## BaGaF5 (P212121)
an optimally tuned hybrid (PBE-based) results
optimally tuned short-range exact-exchange fraction: 42.5 %
spatial spread of the Wannier orbital on which the hybrid functional is tuned: 0.62 Å²

## tetragonal Tm₂MgGe₂ (210) surface (#127)
DFT (r2SCAN) results
E_surf: 1.4 J m-2